DFT results

Ca2MnZrO6 (P21/c), at 600 K by r2SCAN+U => 50% thermal conductivity accumulation frequency 84 1/cm, 90% thermal conductivity accumulation frequency 302 1/cm
ordered Mg0.25Hg0.75Te (I-42m) by r2SCAN+rVV10 => maximum phonon frequency 259 1/cm, maximum ωLO(Γ) 259 1/cm, average phonon frequency ⟨ω⟩ 103 1/cm, TD derived from the average phonon frequency 197 K, largest phonon DOS gap 103 1/cm, zero-point energy 19.1 meV/atom
ErZn12 (I4/mmm) by r2SCAN meta-GGA => temperature coefficient of resistivity at room temperature 0.35 % per K, volume resistivity at 77 K 1.9 μΩ-cm, 8 nm wire resistivity at room temperature along the best of three axes 15 μΩ-cm, current-weighted MFP at room temperature 16 nm, τ_Drude (300 K) 14 fs, electronic thermal conductivity LσT at room temperature (Wiedemann–Franz) 73 W m⁻¹ K⁻¹
ordered Sn0.2Ge0.8Te0.8Se0.2 (R3m) by r2SCAN+rVV10 and r2SCAN => elastic stiffness C11 96.7 GPa, elastic stiffness C12 20.3 GPa, elastic stiffness C13 22.2 GPa, elastic stiffness C33 39.9 GPa, elastic stiffness C44 33.3 GPa, elastic stiffness C14 20.1 GPa
La2OTe2 (Ibam), T = 300 K by r2SCAN+rVV10 => median speed of the phonons responsible for heat conduction along the easiest heat-flow direction 1.7 km s⁻¹, median lifetime of heat-carrying phonons along the direction of highest thermal conductivity 7.5 ps
Tl2HgSnSe4 (I-42m) by r2SCAN+SOC (remark: The undoped crystal's own electrons and holes change the coefficient by 10 μV/K or more up to 10¹⁹ per cm³ at 900 K, and the second set's often at heavier doping and lower temperature too. Those values hang on the gap, and on giving electrons and holes the same relaxation time. r2SCAN usually makes a gap too narrow. HSE06 gives these bands a gap of 0.91 eV) => ratio of electrical conductivity to relaxation time at 600 K without doping 0.0040 ×10¹⁸ per Ω m s, ratio of electrical conductivity to relaxation time at 900 K without doping 0.083 ×10¹⁸ per Ω m s
Mg2B24C (P-4n2) by r2SCAN meta-GGA => αV/3 at 100 K 0.6 10⁻⁶/K, αV/3 at 200 K 2.2 10⁻⁶/K, αV/3 at room temperature 4.1 10⁻⁶/K, αV/3 at 400 K 5.5 10⁻⁶/K, αV/3 at 500 K 6.4 10⁻⁶/K, αV/3 at 700 K 7.4 10⁻⁶/K
stibioclaudetite (SbAsO3) by r2SCAN+rVV10 => 1D u_rms(Sb) at 298 K 0.107 Å, 1D u_rms(As) at 298 K 0.105 Å, 1D u_rms(O) at 298 K 0.129 Å
MgZnPdF6 (P-31c) by r2SCAN meta-GGA (remark: without LO-TO splitting) => highest phonon wavenumber at q = 0 (without LO–TO splitting) 521 1/cm
ordered PbZr0.75Ti0.25O3 (I4mm), conduction electrons by HSE06+SOC => 600 K Seebeck coefficient when doped to 1e+18 carriers per cubic centimeter -451 μV/K, 600 K Seebeck coefficient when doped to 1e+19 carriers per cubic centimeter -257 μV/K, 600 K Seebeck coefficient when doped to 1e+20 carriers per cubic centimeter -95 μV/K
Rb2MnTe2 (Ibam) by r2SCAN+rVV10 => mass-specific isochoric heat capacity at 298 K 0.254 J g⁻¹ K⁻¹
Ba2CrTaO6 (Fm-3m) by r2SCAN+U and HSE06 => high-frequency dielectric constant ε∞ 4.71, phonon contribution to the static permittivity 17.4, optical index n 2.17, linear birefringence 0.000, R (below Eg) 0.136, electronic polarizability αe 17.3 Å³ per formula unit
Ba4IrO6 (R-3c) by r2SCAN meta-GGA => volume per atom 17.4 Å^3/atom
AgZnRhF6 (P-31c) by r2SCAN meta-GGA => avg. on-site spring constant k of Ag 57 N/m, avg. on-site spring constant k of Zn 166 N/m, avg. on-site spring constant k of Rh 591 N/m, avg. on-site spring constant k of F 129 N/m
Sc2InS (R-3m) by r2SCAN meta-GGA => volume per atom 20.9 Å^3/atom
BaFe2As2 (I4/mmm) by r2SCAN meta-GGA => avg. on-site spring constant k of Ba 52 N/m, avg. on-site spring constant k of Fe 126 N/m, avg. on-site spring constant k of As 132 N/m
Bi2MgHfO6 (R3) by r2SCAN meta-GGA => elastic stiffness C15 -0.2 GPa
Tl3Co(NO2)6 (Fm-3) by r2SCAN+U => first moment of the normalized thallium partial phonon density of states 39 1/cm, first moment of the normalized cobalt partial phonon density of states 329 1/cm, first moment of the normalized nitrogen partial phonon density of states 819 1/cm, first moment of the normalized oxygen partial phonon density of states 438 1/cm
NiAs-type PtSb by PBEsol+SOC => SC gap 0.24 meV, relative spread of the superconducting gap 77 %, London magnetic penetration depth 41 nm, SC coherence length (ξ) 420 nm, γ (with electron-phonon mass enhancement) 3.6 mJ/(K² mol of formula units), density of states at the Fermi level for both spins 0.47 per eV per atom
Sr3ZnO4 (Cmmm), holes by r2SCAN+SOC => 900 K Seebeck coefficient when doped to 1e+18 carriers per cubic centimeter 849 μV/K, 900 K Seebeck coefficient when doped to 1e+19 carriers per cubic centimeter 651 μV/K, 900 K Seebeck coefficient when doped to 1e+20 carriers per cubic centimeter 453 μV/K, 900 K Seebeck coefficient when doped to 1e+21 carriers per cubic centimeter 260 μV/K
pyrochlore Bi2Pt2O7 by r2SCAN meta-GGA => NN Pt–O separation 2.03 Å, NN Bi–O separation 2.26 Å
SrB2Se6 (Cmc2_1) by r2SCAN+rVV10 => NN B–Se separation 2.02 Å, NN Sr–Se separation 3.16 Å
YAlSe3 (Pm) by r2SCAN and r2SCAN+rVV10 (remark: signs depend on the cell's orientation) => electro-optic coefficient r11 -3.12 pm/V, electro-optic coefficient r31 2.82 pm/V, electro-optic coefficient r21 -2.44 pm/V, electro-optic coefficient r13 1.48 pm/V, electro-optic coefficient r51 1.25 pm/V, electro-optic coefficient r33 -1.24 pm/V
Sr3Co(CN)3 (P6_3/m) by r2SCAN+SOC (remark: The undoped crystal's own electrons and holes change the coefficient by 10 μV/K or more up to 10¹⁸ per cm³ at 900 K, and the second set's often at heavier doping and lower temperature too. Those values hang on the gap, and on giving electrons and holes the same relaxation time. r2SCAN usually makes a gap too narrow. HSE06 gives these bands a gap of 1.68 eV) => thermoelectric power of the undoped crystal parallel to the a axis at 900 K -516 μV/K, intrinsic Seebeck coefficient along the c axis at 900 K -307 μV/K